First-principles data

- Pca2₁ Hf0.5Zr0.5O2 with 6.25% Tb on cation sites, compensated by vacancies on 1.56% of O sites, at zero stress, single quasirandom Hf15Zr15Tb2O63 supercell without domain walls, tensor axes: 1 long axis, 3 along P (P = 0 in fluorite): hybrid DFT (HSE06) (remark: not checked against measurements) elastic constant C11 346 GPa, elastic constant C22 392 GPa, elastic constant C33 390 GPa, elastic constant C23 128 GPa, elastic constant C13 104 GPa, elastic constant C12 136 GPa
- polar orthorhombic (Pca21) ZrO2 with La on 3.12% of the cation sites, Sc on 3.12% of the cation sites and compensating vacancies on 1.56% of the O sites, stress-free, one quasi-random Zr30LaScO63 cell, single domain, axis 1 the long one and 3 along the polarization as counted from fluorite: hybrid DFT (HSE06) (remark: not checked against measurements) elastic constant C11 335 GPa, elastic constant C22 378 GPa, elastic constant C33 379 GPa, elastic constant C23 122 GPa, elastic constant C13 98 GPa, elastic constant C12 128 GPa
- w-ZnO:Cd with Cd at 8.33% of cation sites, (0001)-oriented film at -3% biaxial strain, single Zn44Cd4O48 special quasirandom structure, monodomain: DFT (r2SCAN) (remark: not checked against measurements) elastic constant C11 204 GPa, elastic constant C12 134 GPa, elastic constant C13 126 GPa, elastic constant C33 270 GPa, elastic constant C44 29 GPa
- wz-AlN alloyed with As at an anion fraction of 2.08%, fully relaxed Al48N47As supercell, single-domain: DFT (LDA) (remark: not checked against measurements) elastic constant C11 383 GPa, elastic constant C12 141 GPa, elastic constant C13 110 GPa, elastic constant C33 359 GPa, elastic constant C44 111 GPa
- polar orthorhombic (Pca21) ZrO2 with Nd on 6.25% of the cation sites and compensating vacancies on 1.56% of the O sites, (001) film at 0% biaxial strain, one quasi-random Zr30Nd2O63 cell, single domain, axis 1 the long one and 3 along the polarization as counted from fluorite: DFT (LDA) (remark: not checked against measurements) elastic constant C11 373 GPa, elastic constant C22 369 GPa, elastic constant C33 356 GPa, elastic constant C23 127 GPa, elastic constant C13 127 GPa, elastic constant C12 156 GPa
- calcium- and silicon-codoped wurtzite GaN, with 8.33% and 8.33% of cation sites occupied, respectively, (0001)-oriented film at 0% biaxial strain, single Ga40Ca4Si4N48 special quasirandom structure, monodomain: DFT (r2SCAN) (remark: not checked against measurements) elastic constant C11 318 GPa, elastic constant C12 123 GPa, elastic constant C13 102 GPa, elastic constant C33 339 GPa, elastic constant C44 84 GPa
- w-ZnS:Cd with Cd at 50% of cation sites, fully relaxed, single Zn24Cd24S48 SQS, single domain: DFT-PBEsol (remark: not checked against measurements) elastic constant C11 102 GPa, elastic constant C12 55 GPa, elastic constant C13 46 GPa, elastic constant C33 117 GPa, elastic constant C44 20 GPa
- polar orthorhombic (Pca21) HfO2 with Ba on 6.25% of the cation sites and Nb on 12.5% of the cation sites, at zero stress, single quasirandom Hf26Nb4Ba2O64 supercell without domain walls, tensor axes: 1 long axis, 3 along P (P = 0 in fluorite): r2SCAN+rVV10 (remark: not checked against measurements) elastic constant C11 330 GPa, elastic constant C22 351 GPa, elastic constant C33 345 GPa, elastic constant C23 121 GPa, elastic constant C13 99 GPa, elastic constant C12 128 GPa
- Pca2₁ ZrO2 with 12.5% Eu on cation sites, compensated by vacancies on 3.12% of O sites, at zero stress, single quasirandom Zr28Eu4O62 supercell without domain walls, tensor axes: 1 long axis, 3 along P (P = 0 in fluorite): hybrid DFT (HSE06) (remark: not checked against measurements; a more distorted form of the stress-free polar phase is lower) elastic constant C11 315 GPa, elastic constant C22 364 GPa, elastic constant C33 379 GPa, elastic constant C23 133 GPa, elastic constant C13 106 GPa, elastic constant C12 128 GPa
- w-ZnS:Mg with Mg at 50% of cation sites, fully relaxed, single Zn24Mg24S48 SQS, single domain: DFT-PBEsol (remark: not checked against measurements) elastic constant C11 101 GPa, elastic constant C12 54 GPa, elastic constant C13 46 GPa, elastic constant C33 108 GPa, elastic constant C44 21 GPa
- polar orthorhombic (Pca21) HfO2 with Ba on 3.12% of the cation sites and Mo on 3.12% of the cation sites, stress-free, one quasi-random Hf30BaMoO64 cell, single domain, axis 1 the long one and 3 along the polarization as counted from fluorite: DFT (LDA) (remark: not checked against measurements) elastic constant C11 374 GPa, elastic constant C22 390 GPa, elastic constant C33 359 GPa, elastic constant C23 139 GPa, elastic constant C13 117 GPa, elastic constant C12 155 GPa
- polar orthorhombic (Pca21) Hf0.5Zr0.5O2 with Al on 12.5% of the cation sites and Mo on 6.25% of the cation sites, at zero stress, single quasirandom Hf13Zr13Al4Mo2O64 supercell without domain walls, tensor axes: 1 long axis, 3 along P (P = 0 in fluorite): r2SCAN+rVV10 (remark: not checked against measurements) elastic constant C11 244 GPa, elastic constant C22 346 GPa, elastic constant C33 362 GPa, elastic constant C23 115 GPa, elastic constant C13 66 GPa, elastic constant C12 96 GPa
- wurtzite ZnO:Ce with 4.17% cation-site substitution and 4.17% of cation sites vacant for charge compensation, fully relaxed, single Zn44Ce2O48 SQS, single domain: r2SCAN+rVV10 (remark: not checked against measurements) elastic constant C11 191 GPa, elastic constant C12 118 GPa, elastic constant C13 106 GPa, elastic constant C33 212 GPa, elastic constant C44 35 GPa
- Hf0.5Zr0.5O2:(Ta,N) in the polar Pca2₁ phase, 12.5% cation-site Ta and 6.25% anion-site N, at zero stress, single quasirandom Hf14Zr14Ta4O60N4 supercell without domain walls, tensor axes: 1 long axis, 3 along P (P = 0 in fluorite): DFT (LDA) (remark: not checked against measurements) elastic constant C11 426 GPa, elastic constant C22 418 GPa, elastic constant C33 410 GPa, elastic constant C23 145 GPa, elastic constant C13 136 GPa, elastic constant C12 170 GPa
- Pca2₁ HfO2 with 12.5% Y on cation sites, compensated by vacancies on 3.12% of O sites, (111) thin film under -2% epitaxial strain, equal biaxial, one Hf28Y4O62 SQS supercell, single-domain, Cartesian 1 along the longest lattice vector of the polar cell, 3 along +P with fluorite as the zero of polarization: r2SCAN+rVV10 (remark: not checked against measurements) elastic constant C11 396 GPa, elastic constant C22 409 GPa, elastic constant C33 410 GPa, elastic constant C23 147 GPa, elastic constant C13 142 GPa, elastic constant C12 169 GPa
- polar orthorhombic (Pca21) ZrO2 with Ho on 18.8% of the cation sites and compensating vacancies on 4.69% of the O sites, stress-free, one quasi-random Zr26Ho6O61 cell, single domain, axis 1 the long one and 3 along the polarization as counted from fluorite: DFT-PBEsol (remark: not checked against measurements; the polar phase is strongly distorted; a more distorted form of the stress-free polar phase is lower) elastic constant C11 298 GPa, elastic constant C22 365 GPa, elastic constant C33 368 GPa, elastic constant C23 128 GPa, elastic constant C13 102 GPa, elastic constant C12 122 GPa
- polar orthorhombic (Pca21) ZrO2 with Sr on 6.25% of the cation sites and Ta on 12.5% of the cation sites, at zero stress, single quasirandom Zr26Ta4Sr2O64 supercell without domain walls, tensor axes: 1 long axis, 3 along P (P = 0 in fluorite): DFT (r2SCAN) (remark: not checked against measurements) elastic constant C11 270 GPa, elastic constant C22 356 GPa, elastic constant C33 366 GPa, elastic constant C23 123 GPa, elastic constant C13 83 GPa, elastic constant C12 105 GPa
- polar orthorhombic (Pca21) Hf0.5Zr0.5O2 with Mg on 6.25% of the cation sites and Nb on 12.5% of the cation sites, at zero stress, single quasirandom Hf13Zr13Nb4Mg2O64 supercell without domain walls, tensor axes: 1 long axis, 3 along P (P = 0 in fluorite): r2SCAN+rVV10 (remark: not checked against measurements) elastic constant C11 348 GPa, elastic constant C22 381 GPa, elastic constant C33 376 GPa, elastic constant C23 122 GPa, elastic constant C13 95 GPa, elastic constant C12 132 GPa
- polar orthorhombic (Pca21) HfO2 with Y on 6.25% of the cation sites and V on 6.25% of the cation sites, at zero stress, single quasirandom Hf28Y2V2O64 supercell without domain walls, tensor axes: 1 long axis, 3 along P (P = 0 in fluorite): DFT-PBEsol (remark: not checked against measurements) elastic constant C11 311 GPa, elastic constant C22 356 GPa, elastic constant C33 361 GPa, elastic constant C23 118 GPa, elastic constant C13 93 GPa, elastic constant C12 115 GPa
- Pca2₁ Hf0.5Zr0.5O2 with 6.25% Mg on cation sites, compensated by vacancies on 3.12% of O sites, (111) thin film under -2% epitaxial strain, equal biaxial, one Hf15Zr15Mg2O62 SQS supercell, single-domain, Cartesian 1 along the longest lattice vector of the polar cell, 3 along +P with fluorite as the zero of polarization: DFT-PBEsol (remark: not checked against measurements) elastic constant C11 374 GPa, elastic constant C22 387 GPa, elastic constant C33 389 GPa, elastic constant C23 139 GPa, elastic constant C13 127 GPa, elastic constant C12 159 GPa
- Pca2₁ HfO2 with 12.5% Sc on cation sites, compensated by vacancies on 3.12% of O sites, (001) thin film under 0% epitaxial strain, equal biaxial, one Hf28Sc4O62 SQS supercell, single-domain, Cartesian 1 along the longest lattice vector of the polar cell, 3 along +P with fluorite as the zero of polarization: DFT (r2SCAN) (remark: not checked against measurements) elastic constant C11 363 GPa, elastic constant C22 395 GPa, elastic constant C33 396 GPa, elastic constant C23 129 GPa, elastic constant C13 107 GPa, elastic constant C12 140 GPa
- w-ZnO:Ca with Ca at 25% of cation sites, (0001)-oriented film at -2% biaxial strain, single Zn36Ca12O48 special quasirandom structure, monodomain: DFT (LDA) (remark: not checked against measurements) elastic constant C11 178 GPa, elastic constant C12 121 GPa, elastic constant C13 111 GPa, elastic constant C33 180 GPa, elastic constant C44 27 GPa
- Pca2₁ Hf0.75Zr0.25O2 with 12.5% Sc on cation sites, compensated by vacancies on 3.12% of O sites, at zero stress, single quasirandom Hf21Zr7Sc4O62 supercell without domain walls, tensor axes: 1 long axis, 3 along P (P = 0 in fluorite): DFT (LDA) (remark: not checked against measurements; the polar phase is strongly distorted) elastic constant C11 370 GPa, elastic constant C22 426 GPa, elastic constant C33 428 GPa, elastic constant C23 145 GPa, elastic constant C13 119 GPa, elastic constant C12 152 GPa
- beryllium- and germanium-codoped wurtzite GaN, with 25% and 25% of cation sites occupied, respectively, fully relaxed, single Ga24Be12Ge12N48 SQS, single domain: DFT-PBEsol (remark: not checked against measurements) elastic constant C11 353 GPa, elastic constant C12 116 GPa, elastic constant C13 86 GPa, elastic constant C33 391 GPa, elastic constant C44 100 GPa
- polar orthorhombic (Pca21) ZrO2 with Ba on 3.12% of the cation sites and W on 3.12% of the cation sites, stress-free, one quasi-random Zr30BaWO64 cell, single domain, axis 1 the long one and 3 along the polarization as counted from fluorite: hybrid DFT (HSE06) (remark: not checked against measurements) elastic constant C11 217 GPa, elastic constant C22 352 GPa, elastic constant C33 344 GPa, elastic constant C23 121 GPa, elastic constant C13 52 GPa, elastic constant C12 89 GPa
- wurtzite ZnS with Ca on 25% of the cation sites, stress-free, one quasi-random Zn36Ca12S48 cell, single domain: DFT (LDA) (remark: not checked against measurements) elastic constant C11 82 GPa, elastic constant C12 47 GPa, elastic constant C13 37 GPa, elastic constant C33 85 GPa, elastic constant C44 20 GPa
- w-ZnO:Cd with Cd at 25% of cation sites, (0001)-oriented film at -3% biaxial strain, single Zn36Cd12O48 special quasirandom structure, monodomain: r2SCAN+rVV10 (remark: not checked against measurements) elastic constant C11 185 GPa, elastic constant C12 129 GPa, elastic constant C13 126 GPa, elastic constant C33 246 GPa, elastic constant C44 23 GPa
- polar o-HfO2 with 12.5% of the cations replaced by La, placed by filling adjacent cation planes normal to its b axis in turn, and 3.12% of the O sites vacant for compensation, fully relaxed Hf28La4O62 supercell, single-domain, x_1 along the long axis and x_3 along P, with P referenced to fluorite: r2SCAN+rVV10 (remark: not checked against measurements) elastic constant C11 340 GPa, elastic constant C22 353 GPa, elastic constant C33 360 GPa, elastic constant C23 123 GPa, elastic constant C13 112 GPa, elastic constant C12 136 GPa
- polar orthorhombic (Pca21) ZrO2 with Si on 3.12% of the cation sites and Ti on 3.12% of the cation sites, stress-free, one quasi-random Zr30SiTiO64 cell, single domain, axis 1 the long one and 3 along the polarization as counted from fluorite: DFT (r2SCAN) (remark: not checked against measurements; the polar phase is strongly distorted) elastic constant C11 268 GPa, elastic constant C22 399 GPa, elastic constant C33 402 GPa, elastic constant C23 143 GPa, elastic constant C13 99 GPa, elastic constant C12 115 GPa
- polar orthorhombic (Pca21) Hf0.5Zr0.5O2 with Sr on 6.25% of the cation sites and compensating vacancies on 3.12% of the O sites, (001) film at +2% biaxial strain, one quasi-random Hf15Zr15Sr2O62 cell, single domain, axis 1 the long one and 3 along the polarization as counted from fluorite: r2SCAN+rVV10 (remark: not checked against measurements) elastic constant C11 248 GPa, elastic constant C22 326 GPa, elastic constant C33 323 GPa, elastic constant C23 97 GPa, elastic constant C13 76 GPa, elastic constant C12 74 GPa
- Pca2₁ HfO2 with 6.25% Mg on cation sites, compensated by vacancies on 3.12% of O sites, (111) thin film under -2% epitaxial strain, equal biaxial, one Hf30Mg2O62 SQS supercell, single-domain, Cartesian 1 along the longest lattice vector of the polar cell, 3 along +P with fluorite as the zero of polarization: DFT-PBEsol (remark: not checked against measurements) elastic constant C11 393 GPa, elastic constant C22 392 GPa, elastic constant C33 396 GPa, elastic constant C23 140 GPa, elastic constant C13 131 GPa, elastic constant C12 164 GPa
- Hf0.5Zr0.5O2:(Al,F) in the polar Pca2₁ phase, 6.25% cation-site Al and 3.12% anion-site F, at zero stress, single quasirandom Hf15Zr15Al2O62F2 supercell without domain walls, tensor axes: 1 long axis, 3 along P (P = 0 in fluorite): DFT (r2SCAN) (remark: not checked against measurements) elastic constant C11 310 GPa, elastic constant C22 388 GPa, elastic constant C33 387 GPa, elastic constant C23 130 GPa, elastic constant C13 88 GPa, elastic constant C12 120 GPa